DFT results

According to HSE, ordered Mg0.25Zn0.25Cd0.5Te [Cm, monoclinic] (biaxially strained by +3% in the (010) plane, cell otherwise fixed) has a computed minimum direct band gap of 1.642 eV.

According to PBE0-1/3, SO2 [Aea2] (at 3 GPa) has a computed minimum direct band gap of 6.480 eV.

According to HSE, Cs2CdS2 [Ibam] (+1.6% biaxial strain in the (010) plane, other dimensions held) has a computed minimum direct band gap of 3.190 eV.

At the HSE level, ordered Sc0.5Al0.25Ga0.25N [R3m, rhombohedral] shows a computed minimum direct band gap of 2.619 eV.

At the HSE level, ordered Ga0.8Al0.2P [I-4, tetragonal] (fixed Ga4AlAs5 cell) shows a computed minimum direct band gap of 2.047 eV.

At the HLE17 level, CaMgSe2 [P4/mmm, tetragonal] shows a computed minimum direct band gap of 2.088 eV.

At the GW (G₀W₀@HSE06) level, BSe [P-3m1, trigonal] shows a computed minimum direct band gap of 4.541 eV.

At the B3PW91 level, NaLiSe [F-43m, cubic] shows a computed minimum direct band gap of 3.850 eV.

At the r2SCAN+D3(BJ) level, LuSb2O4Cl [P4/mmm, tetragonal] ((100) in-plane biaxial strain of +1.6%) shows a computed minimum direct band gap of 1.907 eV.

At the HSE level, Y2Ge2O7 [C2/m, monoclinic] shows a computed minimum direct band gap of 5.941 eV.

At the HSE level, GaAlBAs3 [P3m1, trigonal] ((0001) in-plane biaxial strain of +3%) shows a computed minimum direct band gap of 0.762 eV.

At the PBE0 level, ordered Mg0.5Cd0.5GeAs2 [I-4, tetragonal] (uniaxial [100] strain of +2%) shows a computed minimum direct band gap of 1.576 eV, an elastic strain energy of 1.915 meV per atom and a σ_uniaxial (tensile > 0) of 1.255 GPa.

At the HSE level, zinc-blende CdS [F-43m] (+1% biaxial strain in the (111) plane) shows a computed minimum direct band gap of 1.984 eV. As measured, unstrained CdS (sphalerite, F-43m) has a band gap of 2.42 eV (298 K).

According to GW (G₀W₀@r2SCAN), ordered CaIn1.5Ga0.5Te4 [Pm, monoclinic] ((010) in-plane biaxial strain of +1.2%) has a computed minimum direct band gap of 1.967 eV.

According to HSE, beta-HfMo2O8 [C2/c, monoclinic] has a computed minimum direct band gap of 4.554 eV.

According to rVV10, hexagonal HgO (uniaxial [0001] strain of +1.6%) (remark: doubtful: two programs disagree under rVV10) has a computed minimum direct band gap of 1.229 eV.

According to DD-r2SCANH+SOC, ordered In0.75Al0.25As [R3m, rhombohedral] has a computed minimum direct band gap of 0.783 eV.

According to TASK, LiLaSe2 [R-3m, rhombohedral] has a computed minimum direct band gap of 3.617 eV.

According to sX-LDA, La2Zn2PSbO2 [P4mm] (-1.5% uniaxial strain along [100]) has a computed minimum direct band gap of 0.595 eV.

At the HSE level, Be2CdZn2S5 [R3m] (+3% biaxial strain in the (11-20) plane, other dimensions held) shows a computed minimum direct band gap of 2.891 eV, an elastic strain energy of 18.60 meV per atom and a half-trace of the in-plane stress tensor (compression negative) of 4.977 GPa.

At the GGA-PBEsol level, Cs4RbCuO2Te [P4/mmm, tetragonal] (strained +2.25% in shear between [110] and [001]) shows a computed minimum direct band gap of 0.758 eV.

At the MGGAC level, MgGeP2O8 [C2/m, monoclinic] shows a computed minimum direct band gap of 4.929 eV.

According to HISS, ScInSe2 [R3m, rhombohedral] has a computed minimum direct band gap of 2.247 eV.

According to HSE, Si [C2/m, monoclinic] has a computed minimum direct band gap of 1.147 eV. Measurements on Si (phase not stated) find a smallest direct gap of 3.4 eV (4 K).